crystal	symmetry	theory	volume [Å³/atom]
AgInSiSe4	I-4	r2SCAN+D3(BJ)	25.3